compound	case	method	remark	result
dissociation step *CH2C → *CH2 + *C on the (111) facet of NiSi terminated by both Ni and Si	-	RPBE//rev-vdW-DF2	not checked against measurements; the surface itself rearranges	ΔE of reaction with adsorbates at infinite separation 0.40 eV
cyclo[CH2CH2CH2CH2CH]* + * → cyclo[CH2CH2CH2CHCH]* + H* over Ru(10-11)	-	optB88-vdW//rev-vdW-DF2	not checked against measurements	ΔE of reaction with adsorbates at infinite separation -0.59 eV
dissociation of adsorbed CH2C(CH2)NH2 into adsorbed CH2C(CH2)NH and H on Cu(111)	-	RPBE//rev-vdW-DF2	not checked against measurements	ΔE of reaction with adsorbates at infinite separation 0.74 eV
rearrangement of a ring-shaped C5 cluster adsorbed on Mo(321) into adsorbed CCCCC	ring-C5: a ring of bare carbon atoms	RPBE//rev-vdW-DF2	not checked against measurements	ΔE of reaction with adsorbates at infinite separation -1.82 eV
reaction Mo((CH3)3CN)2(N(CH3)2)2* → Mo((CH3)3CN)(N(CH3)2)2* + (CH3)3CN* on Si-terminated hexagonal MoSi2(10-11)	-	r2SCAN+rVV10//rev-vdW-DF2	this method puts whole depositions too far uphill	ΔE of reaction with adsorbates at infinite separation -1.60 eV
surface reaction Al(N(CH3)2)Br2(ads) → AlBr2(ads) + N(CH3)2(ads) on the Al termination of Al3Ta(110)	-	rev-vdW-DF2	this method puts whole depositions too far uphill	ΔE of reaction with adsorbates at infinite separation 0.59 eV
CH3CH(CH2)CH3 ligand loss from Al(CH3CH(CH2)CH3)(Me-amd)* to give Al(Me-amd)* and CH3CH(CH2)CH3* on the Al/Sc termination of Al3Sc(111)	Me-amd: N,N'-dimethylacetamidinate	optB88-vdW//rev-vdW-DF2	this method puts whole depositions too far uphill	ΔE of reaction with adsorbates at infinite separation 0.51 eV
the reaction cyclo[C(CH3)(SiCl)CHCHCHCH]* → (MeCp)* + SiCl* on Si-terminated PtSi(011) (axes b < a < c)	-	r2SCAN+rVV10//rev-vdW-DF2	not checked against measurements; the surface itself rearranges	ΔE of reaction with adsorbates at infinite separation 0.06 eV
dissociation of adsorbed CH2CHCHC into adsorbed CHCHCHC and adsorbed H on the Ru/Si-terminated (110) surface of CsCl-type RuSi	-	rev-vdW-DF2	not checked against measurements	ΔE of reaction with adsorbates at infinite separation 0.41 eV
bond-breaking step HCOOH* → HCOO* + hydrogen adatom on rhodium (111) with a preadsorbed CH3C density of 4.0 nm⁻²	in-plane cell area 1.01 nm²	RPBE//rev-vdW-DF2	not checked against measurements	ΔE of reaction with adsorbates at infinite separation -0.36 eV
reaction AlH3(N(CH3)3)* → AlH2(N(CH3)3)* + H* on Al-terminated θ-CuAl2(001)	-	RPBE//rev-vdW-DF2	this method puts whole depositions too far uphill	ΔE of reaction with adsorbates at infinite separation 0.25 eV
NH2/NH-terminated amorphous Si3N4 (4.3 NH2/nm², 4.3 NH/nm²)	reaction Mo(NtBu)2(NMe2)2 → MoC12H30N4* (in which the surface's N-Si bond parts; Mo(NtBu)2(NMe2)2 = bis(tert-butylimido)bis(dimethylamido)molybdenum), A = 2.33 nm² per cell	HSE06-D3(BJ)//r2SCAN+rVV10	not checked against measurements; its edge-sharing tetrahedra may be unusually reactive; one patch of a glass that a learned potential made; other bonds change too; the slab has a lower form	reaction energy with the products still adsorbed and the surface annealed, referenced to the separated reactants -1.91 eV
otherwise clean Si(001)-2×1	reaction PHC(CH3)3* → PH* + H* + CH2C(CH3)2(g) (β-hydride elimination; the group's β H atom goes to a surface Si atom that is three or more bonds from its site) at the two atoms of one dimer (Si-PHC(CH3)3 and Si-H), 2.36 nm² cell	RPBE//r2SCAN+rVV10	not checked against measurements; the surface rearranged as it relaxed	reaction energy including product desorption -0.08 eV; surface reaction energy excluding product desorption 0.10 eV; desorption energy of the gas-phase product -0.18 eV
a-MoO3 surface (4.1 OH nm⁻²) representing the native oxide of molybdenum	reaction MoF6 → MoF5* + F* (with one of the surface's OH pulled off it and onto the Mo, so that the unit has no bond to the surface), A = 1.46 nm² per cell	optB88-vdW//r2SCAN+rVV10	not checked against measurements; a product has no bond to the surface, and might desorb; one patch of a glass that a learned potential made	reaction energy before product desorption, relative to the separated reactants -0.72 eV
phosphosilicate glass (PSG) with P:Si = 1:8 (Si32P4O74 model)	reaction P=O + NH3 → P(NH2)-OH of one molecule with one P=O bond, for a typical P=O bond of 1.46 Å, d(P–O) = 1.46, 1.55, 1.57, 1.58 Å at the attacked P, doubly bonded O coordinated to 1 P	r2SCAN+rVV10	this method missed its lab check on reaction energies; the glass is a bond-switching model	reaction energy ΔE referenced to the isolated molecule and the bare glass, negative if favorable 0.71 eV
reaction Si2H6* → SiH3SiH2* + H* on Si-terminated CoSi2(111) precovered with 3.6 CO per nm²	in-plane cell area 1.12 nm²	rev-vdW-DF2	not checked against measurements	ΔE of reaction with adsorbates at infinite separation -0.55 eV
methylated a-SiO2 slab modeling SiOCH, bearing 2.8 Si-CH3 groups and 1.4 OH groups per nm²	reaction O-H* + Ru(C6H6)(chd) → O-Ru(C6H6)(chd·H)* (Ru(C6H6)(chd) = (benzene)(1,3-cyclohexadiene)ruthenium) at a full inhibitor layer of bis(dimethylamino)dimethylsilane (bound by SiMe2(NMe2)2 + H* → SiC4H12N* + C2H7N; 0.7 per nm²), A = 1.45 nm² per cell	rev-vdW-DF2//r2SCAN+rVV10	not checked against measurements; one patch of a glass that a learned potential made; the slab may have a lower form	reaction energy before product desorption, relative to the separated reactants -0.04 eV
amorphous Si2N2O with 1.7 NH2, 3.4 OH and 3.4 NH per nm²	etch step (*NH)2(*O)Si(OH) + HF(g) → (*NH)(*O)SiF(OH) + *NH2 (HF breaking the Si-N back bond, with a neighbouring group of the surface as the proton's relay), at the Si that starts bonded to O at 1.62, O at 1.66, N at 1.70 and N at 1.73 Å, whose 1.70 Å bond breaks, 1.18 nm² cell	HSE06-D3(BJ)//r2SCAN+rVV10	not checked against measurements; its edge-sharing tetrahedra may be unusually reactive; one patch of a glass that a learned potential made; one site of one small amorphous model; the surface is metastable, as it has a lower form	product energy minus the sum of the isolated reactant energies 0.66 eV
SiH2OC(CH3)(CHC(CH3)(O))* → SiHOC(CH3)(CHC(CH3)(O))* + H* on the Si-terminated IrSi(011) surface (b < a < c)	-	RPBE//rev-vdW-DF2	not checked against measurements	ΔE of reaction with adsorbates at infinite separation -0.21 eV
reaction AlH(acac)* → Al(acac)* + H* on Al/Co-terminated CoAl(110)	acac: acetylacetonate	RPBE//rev-vdW-DF2	this method puts whole depositions too far uphill	ΔE of reaction with adsorbates at infinite separation -0.09 eV
reaction SiF* + H* → HF* + Si* on Si-terminated C54-TiSi2(111)	-	optB88-vdW//rev-vdW-DF2	not checked against measurements; the surface itself rearranges	ΔE of reaction with adsorbates at infinite separation 1.27 eV
dissociation of adsorbed CCHCH(C)O into adsorbed CCHCHC and O on Ir(211)	-	optB88-vdW//rev-vdW-DF2	not checked against measurements	ΔE of reaction with adsorbates at infinite separation -1.09 eV
Si0.5Ge0.5(100), with OH on each dimer's Si and H on its Ge, on alternate sides of the row	reaction O-H* + Hf(NMe2)4 → O-Hf(NMe2)3* + HNMe2 (first ligand exchange), A = 1.22 nm² per surface cell	RPBE//r2SCAN+rVV10	not checked against measurements; one random arrangement of the alloy	reaction energy ΔE, separated reactants → separated products -0.77 eV; energy of reaction from isolated reactants to adsorbed products, before any product desorbs -0.56 eV; desorption energy of the gas-phase product -0.21 eV
TiN(111) terminated by a full O overlayer where the next N plane would sit, with one H per three O	reaction O-H* + RuO4 → O* and (RuO4·H)*, A = 0.93 nm² per cell	r2SCAN+rVV10	not checked against measurements	reaction energy before product desorption, relative to the separated reactants -4.55 eV
the reaction CH3CH2CH2CH* → CH3CH2CH2C* + H* on Si-terminated TiSi(210) (axes b < c < a)	-	rev-vdW-DF2	not checked against measurements	ΔE of reaction with adsorbates at infinite separation 0.39 eV
low-k organosilicate glass (SiCOH) with a 1:3 CH3:Si ratio (Si30C10O55H30 supercell)	reaction Si-CH3 + HF → Si-F + CH4 of one molecule with one Si-CH3 bond, one bond selected for low E_TS, r = 1.84 Å, θ(Si–C–X) = 110°/111°/112°, nearest neighbors of attacked Si: 3 O and 1 C, of leaving C: 3 H and 1 Si	rev-vdW-DF2 on r2SCAN+rVV10 geometries	the same calculation in r2SCAN+rVV10 missed its lab check on reaction energies; the glass is a bond-switching model	reaction energy E_rxn (w.r.t. the isolated molecule and bare glass, by-product outgassed, negative if downhill) -1.50 eV
surface reaction CHNH2_ads → CHNH_ads + H_ads on CoSi(100), Co/Si termination	-	rev-vdW-DF2	not checked against measurements	ΔE of reaction with adsorbates at infinite separation 0.25 eV
the reaction NO* → N* + O* on Co(0001)	-	RPBE//rev-vdW-DF2	not checked against measurements	ΔE of reaction with adsorbates at infinite separation -1.24 eV
the reaction CH2CH* → CH2* + CH* on Ni-terminated δ-Ni2Si(100) (axes b < a < c)	-	r2SCAN+rVV10//rev-vdW-DF2	not checked against measurements	ΔE of reaction with adsorbates at infinite separation 0.75 eV
a-HfO2 (6.7 OH/nm²)	reaction O-H* + Hf(NMe2)4 → O-Hf(NMe2)3* + HNMe2 (Hf(NMe2)4 = tetrakis(dimethylamido)hafnium) at a full inhibitor layer of methanethiol (bound by MeSH + OH* → CH3S* + H2O; 3.3 per nm²), A = 1.19 nm² per cell	optB88-vdW//r2SCAN+rVV10	not checked against measurements; one patch of a glass that a learned potential made	reaction energy before product desorption, relative to the separated reactants -1.85 eV; overall reaction energy, separated reactants to separated products -1.22 eV
the reaction Ni(CH2CHCH2)2* → Ni(CH2CHCH2)(CH2CCH2)* + H* on Si-terminated NiSi2(111)	-	r2SCAN+rVV10//rev-vdW-DF2	this method puts whole depositions too far uphill	ΔE of reaction with adsorbates at infinite separation 0.10 eV
a-Al2O3 (7.2 OH/nm²)	reaction Mo(CO)6 → Mo(CO)5* + CO at a full inhibitor layer of ethanethiol (bound by EtSH + OH* → C2H5S* + H2O; 4.5 per nm²), A = 1.11 nm² per cell	HSE06-D3(BJ)//r2SCAN+rVV10	not checked against measurements; one patch of a glass that a learned potential made; the slab has a lower form	reaction energy before product desorption, relative to the separated reactants 1.93 eV; overall reaction energy, separated reactants to separated products 1.89 eV